Simulation summary

PBE predicts that NaAuCu2Hg2I8 [F222, orthorhombic] has a V/N of 38.8 A^3/atom. PBE gives a (110)-oriented surface of TaW3 [Fm-3m, cubic] (slab thickness = 6.7 Å) (remark: doubtful) a DOS near E_F (about ±0.2 eV) of 1.005 states/eV per atom. r2SCAN predicts that the (11-20) surface of In2AsP [P3m1] (6.3 Å film) has an ionization potential of 5.56 eV. LDA predicts that TaNbC2 [P4/mmm] (remark: doubtful: it includes the strain energy of another functional's geometry) has a formation energy of -0.71 eV/atom.